Compound  Symmetry  experimental value  Functional  Formation energy from the elements [eV per atom]
indium tantalum oxide (InTa9O24)  C2/c, no. 15  -  r2SCAN  -2.98
Zn2MnO4  Imma  -  PBE  -1.52
intermetallic LiYScIr  F-43m, no. 216  -  r2SCAN  -0.61
intermetallic Mg2Cu3Zn  R-3m, no. 166  -  PBE  -0.18
calcium manganese gold oxide (CaMn4Au3O12)  Im-3, no. 204  -  r2SCAN+U  -1.53
KInSn2S6  Cmcm  -  r2SCAN+rVV10  -0.80
Pd2Se3  Pmmn  -  r2SCAN+rVV10  -0.27
MnI2  I-42d  MnI2 (P-3m1): formation enthalpy = -59.3 kcal/mol (298 K)  r2SCAN+U+rVV10  -0.79
La4O4Te3Br4  P2, no. 3  -  r2SCAN+rVV10  -2.61
lithium technetium ruthenium silicide (LiTcRu2Si2)  I4/mmm, no. 139  -  r2SCAN  -0.41
BiAlO3  Cm  -  vdW-DF3-opt2  -2.29
intermetallic LaPtAuSn  F-43m, no. 216  -  PBE  -0.74
Y2Mn6O9  C2/m  -  r2SCAN+U  -2.49
Li3FeSiO5  P1  -  r2SCAN+U  -2.36
BaMgCdAs2  I-4m2  -  r2SCAN+rVV10  -0.94
tetragonal double perovskite Sr2GaSbO6  -  -  PBE  -2.17
zinc nickel iron oxide (ZnNiFe4O8)  R3m, no. 160  -  r2SCAN  -1.60
palladium tin antimonide (Pd2Sn3Sb)  P-4m2, no. 115  -  r2SCAN  -0.30
Eu2H2ICl  P4/nmm  -  r2SCAN  -1.52
TiRhZnAl  F-43m  -  r2SCANh  -0.75
Pb2Th5O12  C2/m  -  PBEsol  -3.31
Na2GeTeO6  R-3  -  r2SCAN  -1.56
lutetium scandium telluride (Lu2ScTe3)  R-3, no. 148  -  r2SCAN  -1.31
Cs3Cr2H3F6  P3m1, no. 156  -  r2SCAN+rVV10  -2.20